DFT results

formula	space group	system	functional	m_e* [m_e]
ScPb2SbO6	P4/mmm	-3% [110] uniaxial strain, lateral dimensions fixed	optB88-vdW	0.29